Computed values

1. (2×1)-reconstructed diamond(100) surface, each dimer carbon bonded to a single H, etch step (*C)2(*CH)CH + H2O(g) → (*C)2(*CH)C(OH) + H2(g) (H2O replacing H), simulation cell of 1.01 nm²: HSE06-D3(BJ)//r2SCAN+rVV10 (remark: its k-points omit Γ, so the gap may be too wide) lowest unoccupied orbital energy ε_LUMO of the slab relative to E_vac (post-step, any volatile product removed) -0.58 eV
2. hydrogen-passivated Si0.5Ge0.5(100)-2×1 surface with a single H bonded to every dimer atom, etch step (*Ge)2(*SiH)Ge• + CCl4(g) → (*Ge)2(*SiH)GeCl + CCl3(g) (the dangling bond taking Cl from CCl4), simulation cell of 1.22 nm²: r2SCAN+rVV10 (remark: its k-points omit Γ, so the gap may be too wide; one random arrangement of the alloy) lowest unoccupied orbital energy ε_LUMO of the slab relative to E_vac (post-step, any volatile product removed) -3.72 eV
3. amorphous SiO2 terminated with free OH groups at 1.4 per nm², etch step (*O)3Si(OH) + H2O(g) + H2O(g) → (*O)2Si(OH)2 + *OH + H2O(g) (H2O breaking the Si-O back bond, with a second H2O as the proton's relay), Si site, reactant r(Si-O) = 1.62, 1.64, 1.64, 1.66 Å, rupture of the 1.66 Å bond, A_cell = 1.45 nm²: HSE06-D3(BJ)//r2SCAN+rVV10 (remark: one patch of a glass that a learned potential made; one site of one small amorphous model; the surface is metastable, as it has a lower form) lowest unoccupied orbital energy ε_LUMO of the slab relative to E_vac (post-step, any volatile product removed) -1.70 eV
4. monoclinic HfO2(001) hydroxylated to 7.6 bridging OH/nm², reaction O-H* + O-AlMe(OiPr)* → (O)2Al(OiPr)* + CH4 (later ligand exchange; following O-H* + AlMe2(OiPr) → O-AlMe(OiPr)* + CH4; the grafted Al is bonded to two O and one OH of the surface), in-plane supercell area of 1.06 nm²: HSE06-D3(BJ)//r2SCAN+rVV10 lowest unoccupied eigenvalue of the final-state slab (E_vac = 0, any gas-phase product removed) -1.44 eV
5. hydrogen-terminated germanium (110) with one Ge-H bond per top-layer atom, etch step (*Ge)(*GeH)2Ge• + CCl4(g) → (*Ge)(*GeH)2GeCl + CCl3(g) (the dangling bond taking Cl from CCl4), simulation cell of 1.36 nm²: r2SCAN+rVV10 (remark: its k-points omit Γ, so the gap may be too wide) lowest unoccupied orbital energy ε_LUMO of the slab relative to E_vac (post-step, any volatile product removed) -3.07 eV
6. (10-10)-oriented GaN functionalized with a single NH2 at every surface Ga site and a single H at every surface N site, reaction NH2* + MeOH → OMe* + NH3 (surface group's replacement), in-plane supercell area of 0.99 nm²: HSE06-D3(BJ)//r2SCAN+rVV10 lowest unoccupied eigenvalue of the final-state slab (E_vac = 0, any gas-phase product removed) -2.19 eV